{"formula": "InAl3B2P6", "sg": "P1", "case": "neutral B-on-P antisite (site 6 of 6), 24-atom cell, from the pure elements", "xc": "optB88-vdW", "remark": "doubtful: it includes the strain energy of another functional's geometry", "formation enthalpy [eV]": 1.6}
{"formula": "elpasolite-type K2LiFeF6", "sg": "Fm-3m", "case": "O substituting for F, 1 in 24", "xc": "PBEsol+U", "cell spin magnetic moment [μ_B]": 19, "maximum local spin moment [μ_B]": 4.268}
{"formula": "Ti-Cu-In compound Ti₃Cu₄In", "sg": "P4/mmm", "case": "neutral indium monovacancy, 32-atom cell, from the pure elements", "xc": "PET-OMat-S (machine-learned potential)", "formation enthalpy [eV]": 1.9}
{"formula": "barium tin oxide Ba₃Sn₂O₇", "sg": "Cmmm", "case": "sulfur substitutional on oxygen (site 4 of 4), 1 in 14", "xc": "r²SCAN+D3(BJ)", "substitution energy E_sub [eV]": 1.3}